Simulation summary

With DFT (r2SCAN), we obtain for hexagonal GaN in P6$_3$mc (wurtzite-type, uniaxial tension along [2-1-10] superimposed on a constant 4 GPa hydrostatic pressure, other stresses relaxed, stress and strain excluding the hydrostatic preload) a minimum Ga–N distance at maximum stress among atoms that are neighbors in the unstrained crystal of 1.93 angstrom and a longest Ga-N distance at maximum stress among pairs that are neighbours in the undeformed lattice of 2.11 angstrom.